RbOH·H2O [Cmc21]; r²SCAN (remark: signs depend on the cell's orientation); piezoelectric strain coefficient (d15) -6.6 pC/N; piezoelectric strain coefficient (d24) -4.7 pC/N; piezoelectric strain coefficient (d31) 4.6 pC/N; piezoelectric strain coefficient (d32) -0.3 pC/N; piezoelectric strain coefficient (d33) -4.5 pC/N
monoclinic Ca2Si5N8 [Cc]; r²SCAN (remark: signs depend on the cell's orientation); piezoelectric strain coefficient (d31) 0.3 pC/N; piezoelectric strain coefficient (d32) -0.3 pC/N; piezoelectric strain coefficient (d33) -1.0 pC/N; piezoelectric strain coefficient (d35) -0.8 pC/N
monoclinic ZrVSi2O7 [C2]; r2SCAN+U and HSE06 (remark: signs depend on the cell's orientation); piezoelectric strain coefficient (d14) -2.4 pC/N; piezoelectric strain coefficient (d16) -0.4 pC/N; piezoelectric strain coefficient (d21) 0.6 pC/N; piezoelectric strain coefficient (d22) 0.3 pC/N; piezoelectric strain coefficient (d23) 1.0 pC/N; piezoelectric strain coefficient (d25) -2.1 pC/N
monoclinic AgZnAsS3 [Cc]; r²SCAN (remark: signs depend on the cell's orientation); piezoelectric strain coefficient (d11) 3.1 pC/N; piezoelectric strain coefficient (d12) -1.6 pC/N; piezoelectric strain coefficient (d13) 0.0 pC/N; piezoelectric strain coefficient (d15) 8.9 pC/N; piezoelectric strain coefficient (d24) 11.0 pC/N; piezoelectric strain coefficient (d26) 6.1 pC/N
tetragonal MgGeAs2 [I-42d]; r²SCAN (remark: signs depend on the cell's orientation); piezoelectric strain coefficient (d14) 1.4 pC/N; piezoelectric strain coefficient (d36) 1.8 pC/N
orthorhombic YBO2Te [Cmc21]; r²SCAN (remark: signs depend on the cell's orientation); piezoelectric strain coefficient (d15) 0.1 pC/N; piezoelectric strain coefficient (d24) 0.8 pC/N; piezoelectric strain coefficient (d31) 0.4 pC/N; piezoelectric strain coefficient (d32) -0.8 pC/N; piezoelectric strain coefficient (d33) -0.3 pC/N
triclinic SrVMoO6 [P1]; r2SCAN+U and HSE06 (remark: signs depend on the cell's orientation); piezoelectric strain coefficient (d31) 1.5 pC/N; piezoelectric strain coefficient (d32) -0.3 pC/N; piezoelectric strain coefficient (d33) -0.9 pC/N; piezoelectric strain coefficient (d34) 0.2 pC/N; piezoelectric strain coefficient (d35) 0.5 pC/N; piezoelectric strain coefficient (d36) -0.4 pC/N
orthorhombic Gd5Y3O12 [I212121]; r2SCAN and HSE06 (remark: signs depend on the cell's orientation); piezoelectric strain coefficient (d14) 0.1 pC/N; piezoelectric strain coefficient (d25) 0.0 pC/N; piezoelectric strain coefficient (d36) 0.0 pC/N